When Sb substituting for As (site 2 of 3) in InGaPAs (Pm) (1 in 6) is calculated with PBE, the a is 5.920 angstrom, the b-axis length is 4.151 angstrom, the length of lattice vector c is 12.46 angstrom, the average bond length at the dopant site (4 nearest neighbors) is 2.732 angstrom and the relative change in volume per atom is 2.072 %.